Simulation summary

| Formula | Space group | Case | Theory | Remark | Result |
|---|---|---|---|---|---|
| single Co atom adsorbed on Ag(111) at a biaxial strain of −3% | - | - | transition-state theory on r2SCAN+rVV10 | not checked against measurements; only a scale, as the barrier is under 3 kT | rate per path of hopping in the easiest direction (25 °C) 4.3e+11 s⁻¹; rate per path of hopping in the easiest direction (100 °C) 5.9e+11 s⁻¹; rate per path of hopping in the easiest direction (250 °C) 8.3e+11 s⁻¹; rate per path of hopping in the easiest direction (400 °C) 1e+12 s⁻¹ |
| amorphous InGaZnO4 with 6.9 OH per nm² | - | band of the symmetric Si-Cl stretch of Cl bonded to Si (mixed with the Si-Si stretch of Si bonded to three Cl and Si; the highest in wavenumber of 3 such; one mode per cell) at the reacting site before the step O-H* + O-Si(SiCl3)Cl2* → (O)2Si(SiCl3)Cl* + HCl (earlier: Si2Cl6 binds at O-H and loses Cl as HCl; SiCl3 = trichlorosilyl), 1.2 nm² cell | PBEsol | one small patch, and a learned potential made the glass | mean length of the stretching bonds 2.057 Å |
| Si(111) slab with every first-layer Si singly terminated by F | - | N atom (bonded to 2 C, and to Si of the surface) of intact adsorbed pyridine, adsorbed at an areal density of 0.87/nm² | HSE06 ΔSCF on r2SCAN+rVV10 geometries | an idealized termination | core-level N 1s binding energy (from the vacuum level of the adsorbate-free surface, calibrated to one measured line) 407.12 eV |
| Ru-site Y in amorphous Ru$_{80}$P$_{20}$ | - | mean of the per-site values | PBEsol on r2SCAN geometries | not checked against measurements; a learned potential made the glass | substitution energy (against bulk Y and bulk Ru) -0.54 eV |
| amorphous In-Ga oxide (In:Ga = 2:1) | - | O atom (bonded to 4 In; 2.73 Å from the defect) at an O vacancy holding two H (charge +2; as one H on metal and a hydroxyl; the missing O was bonded to 4 In; nearest metals In at 2.1 Å, In at 2.2 Å, In at 2.5 Å, In at 2.6 Å and Ga at 3.6 Å) | LAK on r2SCAN geometries | such values missed their lab check; a learned potential made the glass | quadrupole coupling C_Q of ¹⁷O -2.65 MHz |
| aqueous oxidation of the Si-Sb bond of Si(OH)3-SbH2 (a cluster model of antimony-doped silicon) by H2O2 | - | stepwise oxidative pathway, 1 M etchant, 3 added explicit waters | ωB97M-V/SMD//B3LYP-D4 | this method missed its lab check | electronic energy of the reactant complex relative to the separated reactants -43.7 kJ/mol; electronic energy of the first transition state relative to the separated reactants (Si-O forms and H transfer) 10.9 kJ/mol; electronic energy of the intermediate relative to the separated reactants (adduct) 6.2 kJ/mol; electronic energy of the second transition state relative to the separated reactants (Sb-O forms, Si-Sb breaks, O-O breaks and H transfer) 37.0 kJ/mol; electronic energy of the product complex relative to the separated reactants -485.0 kJ/mol |
| Mo$_{3}$Al | Pm$\bar{3}$n, No. 223 | vacancy-mediated migration of beryllium, Be_Mo + V_Mo start, lowest-energy pair with Be on the Al site, rich limits from the elemental phases or spontaneous vacancy formation, competing phases ignored | PBEsol on r2SCAN geometries | the same calculation in r2SCAN missed its lab check; an upper bound; diffusion in real samples may be far faster | activation energy of diffusion with equilibrium vacancies (Mo-rich) 5.44 eV; activation energy of diffusion with equilibrium vacancies (Al-rich) 5.12 eV |
| single Ca atom on freestanding 1T-TiS$_{2}$ monolayer with two S vacancies at nearest sites on opposite faces | - | saddle-point geometry for through-sheet diffusion | r2SCAN+rVV10 | the spin state depends on the k-mesh; the highest hop lies on one face, not in the crossing | Hirshfeld moment of Ca 0.03 μB; net spin moment 6 μB |
| IrO$_{2}$ (iridium dioxide) | P4$_{2}$/mnm, No. 136 | rutile-type structure, shear on (010) along [001], other stresses relaxed | r²SCAN | run without spin, though a magnetic state lies lower at the highest stress; past the peak, where the crystal may have given way | distance between the Ir-O neighbours that the load stretches most (at 42.9% shear strain) 2.187 Å |
| alpha-Al2O3 | R-3c | C on O's site next to Si on Al's site, charge +1, spin 1, about C1 symmetry, nucleus: Al with 5 O at 1.81 to 1.99 Å and 1 C at 2.18 Å, 2.18 Å from the atom with the most spin | r2SCAN on HSE06 geometries | the isotropic part lacks core polarization | isotropic ²⁷Al hyperfine coupling a 26.7 MHz; axial ²⁷Al hyperfine coupling b (A∥ = a + 2b) 6.07 MHz |
| Nd-substituted m-phase ZrO$_{2}$ (P21/c) with a Nd cation fraction of 6.25% and a compensating O-vacancy fraction of 1.56% | - | Zr$_{30}$Nd$_{2}$O$_{63}$ SQS supercell, one configuration, matched to the polar phase's (001) plane at -2% biaxial strain, own lowest-energy orientation | PBEsol | not checked against measurements | energy relative to the polar Pca21 film -19.0 meV per formula unit |
| Ta$_{2}$N (tantalum heminitride) | P$\bar{3}$1m, No. 162 | S trapped at a vacancy of Ta, S adjacent to 5 Ta and 1 N, with off-site displacement of host N | PBEsol on rescaled r2SCAN geometries | not checked against measurements; the lowest interstitial has a host atom off its site, which may take a high barrier to reach; in the undisturbed crystal it would dissolve less, bind to vacancies more strongly and perhaps move faster | binding energy of interstitial S to the vacancy (positive if they attract, without zero-point energy) 2.89 eV; binding energy of interstitial S to the vacancy (positive if they attract, with zero-point energy from r2SCAN) 2.90 eV |
| reaction SiH2I2* → SiHI2* + H* on Si-terminated MnP-type RhSi(011) (axes b < a < c) precovered with 4.4 PF3 per nm² | - | surface cell area 1.58 nm² | rev-vdW-DF2 | - | Si-H distance in the transition state (breaking bond) 1.65 Å; magnitude of the transition state's imaginary frequency (rigid slab) 70 cm-1; net Bader charge on the adsorbate in the transition state 0.11 e; zero-point correction to the forward barrier -0.04 eV |
| rutile-phase GeO$_{2}$ (space group P42/mnm) with 2.08% of the Ge atoms replaced by Mo (7.5×10²⁰ cm⁻³) | - | periodic dopants in charge state q = 0, undoped lattice parameters from r2SCAN, w/o SOC | r²SCAN | not checked against measurements | shift of the valence band edge on doping (aligned at the host's cores) -0.010 eV; spectral weight kept by the valence band edge 100 %; share of the valence band edge on Mo 0.0 %; spin splitting of the valence band edge (minority minus majority) 0.005 eV; shift of the conduction band edge on doping (aligned at the host's cores) 0.096 eV; spectral weight kept by the conduction band edge 97 % |
| baddeleyite-type hafnium dioxide | - | ($\mathrm{La_{Hf}}$–$\mathrm{Li_{i}}$) defect complex, charge +2, spin 1, about C1 symmetry, nucleus: O with 1 Li at 2.03 Å, 2 Hf at 2.08 to 2.30 Å, 1 O at 2.22 Å and 1 La at 2.38 Å, with the most spin | HSE06 | - | isotropic ¹⁷O hyperfine coupling a -34.3 MHz; axial ¹⁷O hyperfine coupling b (A∥ = a + 2b) -42.4 MHz; quadrupole coupling eQVzz/h of ¹⁷O -8.86 MHz; field-gradient asymmetry η 0.10; net spin on the atom (in its Voronoi cell) 0.534 electrons; net s spin on the atom (in its PAW sphere) 0.012 electrons |
| 3-atom Pd cluster on TiN(111) terminated by a complete O layer at the positions of the next N layer | - | lowest-lying isomer found, unreacted with the support | r2SCAN+rVV10 | this method missed its lab check; an idealized termination | binding energy per atom against isolated adatoms (positive if bound) 0.34 eV; energy to detach one atom as an isolated adatom 0.75 eV; binding energy per atom against free atoms (positive if bound) 2.17 eV |
| the reaction Ni(iPr-dad)2(g) + 6 N2H4(g) → Ni(s) + 16 HCN(g) + 20 H2(g) | - | iPr-dad: 1,4-diisopropyl-1,4-diazabutadiene | ωB97M(2) with measured sublimation enthalpies | the same calculation in ωB97M-V missed its lab check | reaction enthalpy at 298 K 16.72 eV |
| rock-salt magnesia | - | $\mathrm{Co_{i}}$, most stable configuration on the diffusion path | PBEsol | a rival form or path lies close; the supercell may bias an open shell's anisotropy; not checked against measurements | lowest principal value of the elastic dipole (positive if it expands the crystal) (charge +1, Fermi level at the valence band top) 21.9 eV; middle principal value of the elastic dipole (positive if it expands the crystal) (charge +1, Fermi level at the valence band top) 22.5 eV; highest principal value of the elastic dipole (positive if it expands the crystal) (charge +1, Fermi level at the valence band top) 22.5 eV |
| O-deficient site (V_O) with added S close to the a-HfO$_{2}$/a-In$_{3}$GaZn$_{2}$O$_{8}$ interface | - | at a depth of 0.1 Å in amorphous HfO$_{2}$ from interface 1 | r²SCAN | one site in one model; a lower state of another sort isn't counted; a lower structure may be missing; the defect moves or rebonds away from this site; includes a wider rearrangement of the stack; its depth differs with its charge; not checked against measurements | passivation reaction energy (negative if exothermic) exchanging atoms with orthorhombic S8 (Fermi level at mid-gap of amorphous In3GaZn2O8) 1.16 eV; passivation reaction energy (negative if exothermic) from H2S, releasing H2 (Fermi level at mid-gap of amorphous In3GaZn2O8) 1.44 eV |
| single Ru adatom on a 1-ML pseudomorphic Ru film on Ta(110) | - | - | RPBE | not checked against measurements; the adatom is partly embedded, or the surface buckles under it; the clean slab's structure differs between functionals; the added element's arrangement is assumed | barrier for exchange with a surface atom 0.443 eV |
| additional B atom in a-Al$_{60}$Ti$_{40}$ | - | in one cell, at the highest saddle of the easiest endless path, with nearby atoms Ti 2.08, Al 2.10, Al 2.13, Ti 2.14, Ti 2.14 Å away | r²SCAN | a learned potential made the glass | rough partial volume of B 10.8 Å³; change in the cell's magnetic moment on adding B -1.93 μB; largest displacement of a host atom (one of Ti) 0.61 Å |
| amorphous HfAl2O5 | - | one N2 molecule, at one cell's bottleneck, in a ring of 4 Al, 2 Hf and 6 O atoms, centred 1.58 Å from the nearest atom of the undisturbed glass, closest contact N to O 2.06 Å | r2SCAN on r2SCAN+rVV10 geometries | not checked against measurements; a learned potential made the glass; bonds of the glass change; for the intact gas, which may also react with the glass; the gas is partly an ion, which semilocal DFT favours; one of the path's saddles is unconfirmed, so the barrier may be too low; a lower path may be missing | barrier to permeation (highest point of the easiest path through the glass, relative to the free gas) 5.87 eV; barrier to diffusion (highest point of the easiest path through the glass, relative to the lowest site) 3.72 eV |
| quartz-type germanium oxide | - | ($\mathrm{N_{O}}$–$\mathrm{P_{Ge}}$) defect complex, charge 0, C1 symmetry, local vibrational mode: the 2nd highest of 7 | r²SCAN | its lab check passed, but had no case like this; may lie within the host's longitudinal optical band | isotope shift of the harmonic wavenumber (¹⁵N in place of ¹⁴N at the defect's N) -1.2 cm-1 |
| wurtzite aluminium nitride | P6$_{3}$mc, No. 186 | ($\mathrm{Si_{Al}}$–$\mathrm{V_{Al}}$) defect complex, μ$_{tot}$(q = +1) = 3 μB, μ$_{tot}$(q = 0) = 2 μB | r²SCAN | the spin is unsure; such values missed their lab check | relaxation energy (charge +1, from the geometry of charge 0) 0.43 eV; Huang Rhys factor (charge +1, from the geometry of charge 0) 5.9; effective phonon energy (charge +1, along the +1/0 configuration coordinate) 54 meV; relaxation energy (charge 0, from the geometry of charge +1) 0.43 eV; Huang Rhys factor (charge 0, from the geometry of charge +1) 5.9; effective phonon energy (charge 0, along the +1/0 configuration coordinate) 55 meV |